DFT results

compound; space group; theory; bulk modulus B_0 [GPa]
ordered NiGe0.25Si0.75; #6; PET-OMat-S (machine-learned potential); 156